## LuBiCl6 (lutetium bismuth chloride) (C2)
r2SCAN+rVV10 results
formation energy: -1.91 eV per atom

## La2FeAs4 (lanthanum iron arsenide) (P2_1)
r2SCAN meta-GGA results
formation energy: -1.00 eV per atom

## NaMnSb (sodium manganese antimonide) (P4/nmm)
GGA-PBE results
formation energy: -0.23 eV per atom

## Dy2SiTe (Pm)
GGA-PBEsol results
formation energy: -1.10 eV per atom

## ZnSc2Se4 (Fd-3m)
HSE06+D3 results
formation energy: -1.65 eV per atom

## IrSiTe3 (R-3)
r2SCAN+rVV10 results
formation energy: -0.23 eV per atom

## ScSb3F12 (Cm)
r2SCAN+D3 results
formation energy: -2.87 eV per atom

## CaCoIn2 intermetallic (Cmcm), NM calculation
r2SCAN meta-GGA results
formation energy: -0.17 eV per atom

## K2SiP2 (Ibam)
r2SCAN+rVV10 results
formation energy: -0.61 eV per atom

## NaB2CN (Pmma)
r2SCAN meta-GGA results
formation energy: -0.64 eV per atom

## LiTaWO6 (lithium tantalum tungsten oxide) (P312)
r2SCAN meta-GGA results
formation energy: -2.55 eV per atom

## Tm6PtSi2 (thulium platinum silicide) (P-62m)
r2SCAN meta-GGA results
formation energy: -0.76 eV per atom

## LuY(BO3)2 (R-3)
GGA-PBE results
formation energy: -3.07 eV per atom

## Ni2CoGaSe4 (P1)
r2SCAN meta-GGA results
formation energy: -0.39 eV per atom

## CsKO (R-3m)
rev-vdW-DF2 results
formation energy: -1.16 eV per atom

## LaPdCu intermetallic (P6_3/mmc)
r2SCAN meta-GGA results
formation energy: -0.57 eV per atom

## Bi3Te3Cl2F (P31m)
r2SCAN+rVV10 results
formation energy: -0.87 eV per atom

## SrZn5 (P6/mmm)
r2SCAN meta-GGA results
formation energy: -0.23 eV per atom

## SrAuSi3 (I4mm)
r2SCAN meta-GGA results
formation energy: -0.38 eV per atom

## Mn5RhIr2 intermetallic (Cmmm)
r2SCAN meta-GGA results
formation energy: -0.41 eV per atom

## ReCl5 (rhenium chloride) (I4/m)
r2SCAN+rVV10 results
formation energy: -0.74 eV per atom
observed: ReCl5 (P21/c): formation enthalpy -89 kcal/mol, or -0.643 eV/atom (single crystal, 298 K)

## Pd2PtGa intermetallic (P4/mbm)
r2SCAN meta-GGA results
formation energy: -0.48 eV per atom

## NbSe2Br2 (C2/m)
r2SCAN+D4 results
formation energy: -0.91 eV per atom

## In3LiAs2Se2 (P-4m2)
r2SCAN meta-GGA results
formation energy: -0.71 eV per atom